formula	space group	theory	remark	calculated band gap [eV]
RaSrMnWO₆	F4̄3m	HSE06 hybrid DFT	-	3.23
Mn₅S₆	P3̄1c	r2SCAN meta-GGA	-	0.00
ordered RhSn₀.₇₅Si₀.₂₅	Pm	r2SCAN meta-GGA	-	0.00
CeTiV₂O₆	P1	r²SCAN+U	-	0.65
LiMgInF₆	P4₂nm	HSE06 hybrid DFT	-	7.63
Nd₃Pd₆Sb₅	Pmmn	r2SCAN meta-GGA	4f levels left out	0.00
TaVW2	F-43m	r2SCAN meta-GGA	-	0.00
Nb3WS8	R3m	HSE06 hybrid DFT	-	0.00
Sr(BrO3)2·H2O	C2/c	HSE06 hybrid DFT	-	5.94
Rb₂TcClF₅	I4mm	HSE06 hybrid DFT	-	4.23
Ba₃Sr₂In₂	R3̄m	r2SCAN meta-GGA	-	0.00
TiMnSn	P6₃/mmc	r2SCAN meta-GGA	-	0.00